Simulation summary

Compound; Space group; Case; Method; Result
Sb₄TeSe₃Cl₄; P3m1, #156; (0001) in-plane biaxial strain of -0.8%; MACE-MPA-0+D3(BJ) (machine-learned potential); volume 30.0 Å³ per atom
Ti₃CoPt₂Si₃; P3m1, #156; (0001) in-plane biaxial strain of +2%; revTPSS; density of states within about 0.2 eV of the Fermi level 0.629 states/eV per atom